Task: estimate the vdW-DF2 result for SiH3(NMe2) adsorbed on Cu(100), with half a layer of Cl in fourfold hollows (c(2×2)) (intact molecule, surface coverage 0.99 nm^-2) (remark: not checked against measurements; may include a relaxation of the slab itself).
Answer: adsorption energy (negative if bound) -0.43 eV